First-principles data

Sr3CaS4 in Cmmm; HSE06 hybrid DFT; G_VRH: 35.80 GPa; Young's modulus E in the Hill approximation: 87.77 GPa; Hill-averaged Poisson ratio: 0.226; longitudinal wave velocity of the polycrystalline aggregate: 5.467 km s⁻¹; transverse sound velocity v_t of the polycrystalline aggregate: 3.253 km s⁻¹; Debye characteristic temperature from elastic data: 359.8 K